Simulation summary

Mo(110) (clean surface), Cl atom (in Cl4W; bonded to W, and to 3 Mo of the surface) of the adsorbed product of the step WCl5 → WCl4* + Cl*, 0.89 nm⁻² coverage by PBEsol ΔSCF on r²SCAN+rVV10 geometries (remark: its lab check passed, but had no case like this; the product may have lower forms) → core-level Cl 2p3/2 binding energy (from the Fermi level, calibrated to one measured line) 199.57 eV
aqueous [Co(OH)(H2O)5]²⁺, octahedral, singlet by ωB97M-V/SMD//B3LYP-D4 with no outer waters → intrinsic atomic orbital charge on Co 1.50 e, intrinsic atomic orbital charge on the hydroxide ligand -0.52 e, mean intrinsic atomic orbital charge per water ligand 0.21 e, intrinsic atomic orbital charge on the most positive H 0.453 e
silicon, As substitutional paired with a Pt substitutional, charge -1, spin 1, about C3v symmetry, nucleus: As with 3 Si at 2.37 Å and 1 Pt at 2.42 Å, part of the defect, 2.42 Å from the atom with the most spin by PBEsol on HSE06 geometries (remark: the ground state is unsure; sensitive to the k-mesh) → quadrupole coupling eQVzz/h of ⁷⁵As -104 MHz, net spin on the atom (in its Voronoi cell) 0.028 electrons
hydroxyl-covered monoclinic HfO2(-111) with OH densities of 2.3 nm⁻² (terminal) and 2.3 nm⁻² (bridging), surface O atom (bonded to 2 Hf, and to Hf of the adsorbate; 0.6 Å below the adsorbate-free surface's top heavy atom) beside the adsorbed product of the step O-H* + (O)2Hf(NMe2)2* → (O)3Hf(NMe2)* + HNMe2 (earlier: Hf(NMe2)4 binds at O-H and loses NMe2 as HNMe2, then the grafted group loses NMe2 as HNMe2 to another O-H), 0.76 nm⁻² coverage by HSE06 ΔSCF on r²SCAN+rVV10 geometries (remark: its lab check passed, but had no case like this; the product may have lower forms) → core-level O 1s binding energy (from the vacuum level of the adsorbate-free surface, calibrated to one measured line) 535.19 eV, core-level O 1s binding-energy shift (relative to the substrate's own line) -0.01 eV
gaseous NbCl3 by ωB97M-V//PBE0-D3(BJ) → ground-state spin multiplicity 3
bixbyite indium(III) oxide, Mo substituting for In, most favourable atomic arrangement for each defect charge by DD-r²SCAN (remark: the supercell may bias an open shell's anisotropy; not checked against measurements) → lowest principal value of the elastic dipole (positive if it expands the crystal) (charge +2, Fermi level at the valence band top) -3.9 eV, middle principal value of the elastic dipole (positive if it expands the crystal) (charge +2, Fermi level at the valence band top) -3.2 eV, highest principal value of the elastic dipole (positive if it expands the crystal) (charge +2, Fermi level at the valence band top) -0.8 eV
N* on Rh(111) with 13.9 pre-adsorbed F* per nm², cell cross-section 1.01 nm^2 by rev-vdW-DF2 → net Bader charge on the adsorbate -0.52 e, work function change on adsorption -0.14 eV, highest harmonic wavenumber of the adsorbate 557 cm-1
(110) face of alpha-PdCl2, reaction Pd* + 2 Cl* + Hacac(g) → Pd vacancy + PdCl(acac)(g) + HCl(g) at a top Pd atom (originally bonded to 4 Cl), 1.55 nm^2 surface supercell by HSE06-D3(BJ)//r²SCAN+rVV10 (remark: r2SCAN+rVV10 missed its lab check on which materials etch) → overall reaction energy per atom removed 5.12 eV
molybdenum disilicide, [1-10]-oriented step edge on the (110) face, C11b structure, unreconstructed, one layer high, from the vicinal (1 1 -1) surface with terraces 7.8 Å wide, third lowest-energy edge termination in PBEsol at midway chemical potentials, whose least coordinated atom is Mo with 5 neighbours, with 1 fewer Si atom per period than the crystal and its terraces would have, for the Si atom with 7 neighbours within 3.13 Å by DFT (PBEsol) → outward displacement from the bulk site (normal to the vicinal surface) -0.09 Å, mean change in its bond lengths from the bulk -1.2 %
gas-phase reaction CuCl + CH3OH → Cu(CH3O) + HCl by collision-limit rate theory on r²SCAN-D4//ωB97X-D3(BJ) (remark: the same calculation in ωB97M-V missed its lab check on rates; no saddle was found, and the real rate may be far lower; the pair may be trapped as a complex) → log10 of an upper bound on the rate constant in cm³ molecule⁻¹ s⁻¹ (100 °C, high-pressure limit) -25.6, log10 of an upper bound on the rate constant in cm³ molecule⁻¹ s⁻¹ (200 °C, high-pressure limit) -22.1, log10 of an upper bound on the rate constant in cm³ molecule⁻¹ s⁻¹ (300 °C, high-pressure limit) -19.8, log10 of an upper bound on the rate constant in cm³ molecule⁻¹ s⁻¹ (400 °C, high-pressure limit) -18.2
α-cristobalite SiO2 (101) with silanol number αOH = 4.9 nm⁻² (single silanols), N atom (in C4H13N2Sn; bonded to 2 C and Sn; accepting an H bond from O; one of 2 alike) of the adsorbed product of the step O-Sn(NMe2)3* → O-SnH(NMe2)2* + MeN=CH2 (earlier: Sn(NMe2)4 binds at O-H and loses NMe2 as HNMe2), 0.61 nm⁻² coverage by r²SCAN ΔSCF on r²SCAN+rVV10 geometries (remark: its lab check passed, but had no case like this; the product may have lower forms) → core-level N 1s binding energy (from the vacuum level of the adsorbate-free surface, calibrated to one measured line) 404.49 eV
4H-SiC (P63mc) with Bi on 2.78% of the C sites (1.3×10²¹ cm⁻³), periodic array of neutral dopants, site beside 4 Si (hexagonal), at the undoped r2SCAN lattice, site symmetry 3m, no spin-orbit coupling by LAK on r²SCAN geometries (remark: not checked against measurements; another form is close in energy, and other methods may prefer it; its carriers are neither clearly free nor bound; the conduction band edge is ill-defined) → shift on doping of the lowest level into which the conduction band edge splits (majority spin) -0.615 eV, spectral weight of the lowest level into which the conduction band edge splits (majority spin) 43 %, shift on doping of the second-lowest level into which the conduction band edge splits (majority spin) -0.066 eV, spectral weight of the second-lowest level into which the conduction band edge splits (majority spin) 40 %, shift on doping of the third-lowest level into which the conduction band edge splits (majority spin) 0.900 eV, spectral weight of the third-lowest level into which the conduction band edge splits (majority spin) 9 %